| Formula | Space group | Case | Method | Remark | Result |
|---|---|---|---|---|---|
| SiHBr adsorbed on the Mo(321) surface | - | - | rev-vdW-DF2 | this method missed its lab check; some starts fell apart, so it may be short-lived | reaction energy to form it from the gases SiH4, HBr and H2 -3.25 eV |
| RhF6* + Zn* → RhF5* + ZnF* on Rh(111) | - | - | harmonic transition-state theory on RPBE//rev-vdW-DF2 | the path may rise further; only an estimate, as no saddle converged | log10 kb (s⁻¹ per site, unit coverages) at 300 °C -1.6 |
| hydrogenated amorphous silicon, with 10% H (modelled as H12Si108) | - | reaction Si-Si + NH3 → Si-NH2 + H-Si of one molecule with one Si-Si bond, mean over 3 typical bonds | r²SCAN on r²SCAN+rVV10 geometries | the same calculation in r2SCAN+rVV10 missed its lab check on reaction energies; a learned potential made the glass; some cells of the glass have a lower form; many such bonds gave no path; at some sites the search may have missed a lower form | reaction energy relative to the gas-phase molecule and the pristine glass (negative = exothermic) 1.71 eV |
| substitutional fluorine impurity (F_O) in amorphous In-Ga-Zn-O of composition In:Ga:Zn = 10:1:1 | - | fluorine incorporated as fluoride, binding three indium atoms at 2.19, 2.30 and 2.35 Å, defect charge +1 | r2SCAN | a learned potential made the glass | maximum harmonic wavenumber ν̃_max of the defect atoms, host held fixed 336 cm-1; Bader charge on that F atom -0.80 e |
| Si(100) 2×1 with both atoms of every dimer bearing one Cl | - | etch step (*Si)2(*SiCl)SiCl → the surface without it + SiCl2(g) (SiCl2 leaving, with its neighbour's Cl), lateral cell area of 1.18 nm² | RPBE//r²SCAN+rVV10 | not checked against measurements | E_rxn to the separated products, best site found 4.01 eV |
| isolated neutral Mg–As diatomic system | - | lowest-lying state found, central collision (b = 0), energy in the centre-of-mass frame | scalar-relativistic PBE0 | not checked against measurements | r_min(E = 1000 eV) 0.4614 Å; r_min(E = 3000 eV) 0.3053 Å |
| Al | Fm-3m | step along [010] on the (100) surface, unreconstructed, one layer high, from the vicinal (401) surface with terraces 8.0 Å wide, for the Al atom with 9 neighbours within 3.41 Å | PBEsol | - | z − z_bulk (z along the outward normal of the vicinal surface) 0.13 Å; average bond length change relative to bulk 0.9 % |
| bare TiN(100) | - | Si atom (in Cl2HSi; bonded to H and 2 Cl, and to Ti of the surface) of reacted SiHCl3 (split into Cl2HSi (on Ti) and Cl (on Ti)), coverage 0.86 per nm² | r²SCAN ΔSCF on r²SCAN+rVV10 geometries | not checked against measurements; other products may be lower | Si 2p3/2 core-level shift relative to Si bonded to H and 3 Cl in gas-phase SiHCl3, with the work function of the adsorbate-free surface added -5.64 eV; initial-state part of the Si 2p3/2 shift (relative to Si bonded to H and 3 Cl in gaseous SiHCl3, after adding the adsorbate-free surface's work function) -2.98 eV; final-state (screening) part of the Si 2p3/2 shift (relative to Si bonded to H and 3 Cl in gaseous SiHCl3, after adding the adsorbate-free surface's work function) -2.66 eV |
| water-induced rupture of the Si–Si bond in the model SiGe cluster SiH2(OH)-Si(SiH3)(GeH3)2 in aqueous medium | - | +3 explicit H2O, pure H2O, direct, no adduct | PBE0-D3(BJ)/SMD//B3LYP-D4 | this method missed its lab check | activation free energy at 25 °C (largest rise from the reactants or any earlier minimum) 76.6 kJ/mol; lg(k/s⁻¹) per bond from Eyring theory in pure H2O at 25 °C -0.6 |
| gaseous Mo(O)Me4 | - | - | PBE0-D3(BJ) | - | dipole moment of the molecule, μ 2.11 D; E(HOMO) -7.27 eV; calculated HOMO–LUMO gap 4.59 eV; ZPVE 384.2 kJ/mol; standard molar entropy at 298 K 417 J/(mol K); harmonic frequency of the strongest IR band 1055 cm-1 |
| pre-reaction complex of the gas-phase protolysis NbF5 + N2H4 → Nb(NH2NH)F4 + HF | - | singlet spin state | ωB97X-D3(BJ) | - | distance between the H and F atoms that become bonded in the reaction 2.38 Å; bond order (Mayer) of the H–F bond formed on going from reactants to products 0.00 |
| W native oxide, modeled as a-WO3 with 4.1 OH/nm² | - | bis(ethylcyclopentadienyl)ruthenium adsorbed on a full inhibitor layer of (dimethylamino)trimethylsilane (bound by SiMe3(NMe2) + H* → SiC3H9* + C2H7N; 2.7 per nm²), supercell area 1.46 nm², p_gas = 10 Pa | transition-state theory on HSE06-D3(BJ)//r²SCAN+rVV10 | not checked against measurements; one patch of a glass that a learned potential made; with estimated vibrations | log10 of the equilibrium fractional coverage of the molecular (non-dissociated) precursor state at 250 °C, ignoring its reactions -8.0 |